Simulation summary

We ran mBJ on cubic Ca₃S₄Zn (Pm3̄m) and found that its me* is 0.21 m₀. We ran DFT-PBE on monoclinic ordered Sn₀.₂Ge₀.₈Te (Cm) (+2.4% (001) biaxial strain, out-of-plane dimension fixed) and found that its me* is 0.25 m₀. When monoclinic GeS₆SiSn (Cc) is calculated with DFT-PBE, the me* is 0.57 m₀. We ran DFT-PBE on tetragonal CdF₄Pb (P4/mmm) (+3% [110] uniaxial strain) and found that its me* is 0.51 m₀. When monoclinic ordered ZnSe₀.₅Te₀.₅ (Pm) ((001) biaxial strain, ε = -0.75%) is calculated with DFT-PBE, the me* is 0.10 m₀. We ran PBE+D3(BJ) on Sb2SSeI2 (P21/m) (-1.6% uniaxial strain along [001]) and found that its me* is 0.34 m₀. When ZnV2O6 (C2) (+0.8% biaxial strain in the (001) plane) is calculated with DFT-PBE (remark: doubtful: this method may have relaxed the cell to another structure than the given one), the me* is 4.10 m₀. We ran vdW-DF2 on orthorhombic ordered W₀.₅Mo₀.₅O₃ (Amm2) (at a pressure of 4.5 GPa) and found that its me* is 0.43 m₀.